HSE gives Cd substituting for Al in Fe2AlB2 (P4/mbm) (1 in 6) a substitution energy of 3.31 eV. PET-OMat-S (machine-learned potential) predicts that Ge substituting for Sn in Cu2Sn (P4/nmm) (1 in 8) has a substitution energy of 0.31 eV. GGA-PBEsol gives a Ta atom occupying a Nb lattice site in NbMo₄ (I4/m) (1/5 substitution) a substitution energy of -0.15 eV. HSE gives a Te atom occupying a Sb lattice site in Sc₄AsSbBi₂ (P2/m) (1/4 substitution) (remark: doubtful: it includes the strain energy of another functional's geometry) a substitution energy of -0.56 eV. GGA-PBEsol predicts that an Ag atom occupying a Zn lattice site in Mg₂CdZnO₄ (P4̄m2) (1/8 substitution) has a substitution energy of 3.87 eV. GGA-PBEsol predicts that a Be atom occupying a Si lattice site in zinc silicate-II (1/6 substitution) has a substitution energy of 5.66 eV. HSE gives a Ta atom occupying a Nb lattice site in NbSn₅ (Pmma) (1/4 substitution) a substitution energy of 0.50 eV. r2SCAN+rVV10 gives Pt substituting for Co in V2Mn3CoSi2 (R3m) (1 in 4) a substitution energy of 0.38 eV. DFT-LDA gives a Ge atom occupying a P lattice site (site 2 of 5) in In₄Ga₂P₅As (Cm) (1/15 substitution) (remark: doubtful: it includes the strain energy of another functional's geometry) a substitution energy of 1.45 eV. GGA-PBEsol predicts that a Zn atom occupying a Cu lattice site in MgCu₂SnSe₄ (Pmn2₁) (1/8 substitution) has a substitution energy of -0.22 eV. SOGGA11 predicts that a Mg atom occupying an Ag lattice site in TiAg₂Al₉ (P4/mmm) (1/8 substitution) has a substitution energy of -0.36 eV. GGA-PBEsol predicts that a Pb atom occupying a Ga lattice site in Ga₄As₃Sb (I4̄2m) (1/20 substitution) has a substitution energy of 1.54 eV. r²SCAN predicts that Sb substituting for Bi in NiBi2 (Pa-3) (1 in 16) has a substitution energy of -0.29 eV. r2SCAN+D3(BJ)-ATM gives a Zr atom occupying a Mg lattice site in ringwoodite (magnesium orthosilicate) (1/8 substitution) a substitution energy of 3.15 eV. HSE gives Ru substituting for Nb in LiNbO2 (P63/mmc) (1 in 8) (remark: doubtful: it includes the strain energy of another functional's geometry) a substitution energy of 5.41 eV. r2SCAN+rVV10 predicts that Fe substituting for Ta in TaPtS2Se2 (P3m1) (1 in 4) has a substitution energy of 2.13 eV. MACE-MPA-0 (machine-learned potential) predicts that a Pd atom occupying an Al lattice site in A15 V₃Al (1/8 substitution) has a substitution energy of -0.30 eV. mBEEF predicts that Zn substituting for Cu in L10 AuCu (P4/mmm) (1 in 16) (remark: doubtful: it includes the strain energy of another functional's geometry) has a substitution energy of -0.29 eV. r²SCAN gives an Ag atom occupying an Ir lattice site in ScHfIr₂ (P4/mmm) (1/16 substitution) a substitution energy of 1.83 eV. r2SCAN+rVV10 gives a Pd atom occupying a Ni lattice site (site 1 of 2) in Hf₂ZrNi₂Si₃ (C2/m) (1/12 substitution) a substitution energy of 0.07 eV. GAM gives B substituting for C (next to 3 Hf and 3 Zr) in Hf3ZrC2N2 (R3m) (1 in 8) a substitution energy of 0.26 eV. HSE gives an In atom occupying a Ta lattice site in Ta₂Co (I4/mcm) (1/16 substitution) a substitution energy of 0.93 eV. HSE gives a Re atom occupying a Bi lattice site in Bi₂Ge₃O₉ (P6₃/m) (1/4 substitution) a substitution energy of 3.66 eV. DFT-LDA predicts that a Ce atom occupying a La lattice site in LaPdGa₅ (P4/mmm) (1/4 substitution) (remark: doubtful: it includes the strain energy of another functional's geometry) has a substitution energy of -0.04 eV. HSE predicts that I substituting for Br in Sr3AsClBr2 (P4/mmm) (1 in 8) (remark: doubtful: it includes the strain energy of another functional's geometry) has a substitution energy of 0.78 eV. SevenNet-0 (machine-learned potential) gives a W atom occupying a Mo lattice site in Ti₂MoPd (P4/mmm) (1/8 substitution) a substitution energy of 0.28 eV. DFT-LDA gives an As atom occupying a P lattice site (next to 6 Rh and 3 Ti) in TiRhP (P31m) (1/9 substitution) (remark: doubtful: it includes the strain energy of another functional's geometry) a substitution energy of 1.18 eV. r2SCAN+rVV10 gives a Fe atom occupying a Bi lattice site (7-fold site) in triclinic bismuth niobate (1/4 substitution) a substitution energy of 0.76 eV. r²SCAN gives a Zn atom occupying a Ni lattice site in Cr₃Ni (Pm3̄n) (1/8 substitution) a substitution energy of 0.35 eV. HSE gives a vanadium atom occupying a Mo lattice site in Ta₃W₃Mo (R3m) (1/4 substitution) a substitution energy of 0.34 eV. r2SCAN+rVV10 gives a Si atom occupying a Sn lattice site in strontium stannate (SrSnO₃) (R3̄c) (1/8 substitution) a substitution energy of -2.19 eV. r2SCAN+SOC predicts that a La atom occupying a vanadium lattice site in B2 VRu (1/16 substitution) has a substitution energy of 2.64 eV.